{"formula": "orthorhombic Mg(BF4)(HF2)", "sg": "Cmme", "case": "orbitals: B F H Mg", "xc": "r²SCAN+rVV10", "share of Mg s at the bottom of a free layer's empty states [%]": 54}
{"formula": "orthorhombic perovskite ScAlO3", "xc": "HSE06", "calculated band gap [eV]": 6.6}
{"formula": "PbMnO3", "sg": "Fd-3m", "xc": "r²SCAN+U", "net moment [μB/atom]": 0.5}
{"formula": "tetragonal EuGa2Te4", "sg": "I422", "xc": "PBE", "volume [Å³/atom]": 33}
{"formula": "Zn2TeS", "sg": "P-4m2", "xc": "r²SCAN+rVV10", "energy of formation [eV/atom]": -0.7}
{"formula": "Cs2HgPb", "sg": "Cmcm", "xc": "r²SCAN+rVV10", "density [g/cm³]": 6.12, "energy above competing phases [meV/atom]": -4, "cohesive energy [eV/atom]": 1.68}
{"formula": "Nb3Co2Ni4Ga3", "sg": "P-3m1", "xc": "PBE", "volume [Å³/atom]": 13}
{"formula": "tetragonal AgAlSi2P4", "sg": "I-4", "xc": "HSEsol", "volume [Å³/atom]": 19}